| crystal | symmetry | system | theory | remark | result |
|---|---|---|---|---|---|
| 4H-SiC | P63mc | complex formed by a C monovacancy and a Ge atom occupying a Si lattice site (V_C–Ge_Si), global-minimum configuration found for each charge state | r²SCAN | not checked against measurements | relaxation volume (charge 0) 0.8 Å³; slope of the formation energy with tensile biaxial strain in the (001) plane (charge 0) -1 meV/%; slope of the formation energy with tensile strain under uniaxial stress along [100] (charge 0, minimum over orientations) -54 meV/%; slope of the formation energy with tensile strain under uniaxial stress along [100] (charge 0, maximum over orientations) 106 meV/% |
| monoclinic HfO2 | P21/c | complex formed by a Sn atom occupying a Hf lattice site and a La atom occupying a Hf lattice site (Sn_Hf–La_Hf), global-minimum configuration found for each charge state | HSE | not checked against measurements | relaxation volume (charge -1, Fermi level at the valence band top) 15.6 Å³; relaxation volume (charge -1, Fermi level at the conduction band bottom) 15.5 Å³; slope of the formation energy with tensile biaxial strain in the (001) plane (charge -1, Fermi level at the valence band top) -242 meV/%; slope of the formation energy with tensile strain under uniaxial stress along [100] (charge -1, Fermi level at the valence band top) -130 meV/% |